Within r2SCAN, a self-trapped electron in Ti2Pt2SnSi [Pm] (remark: no self-trapped carrier was found) is found to have an energy gain upon self-trapping of 0.00 eV.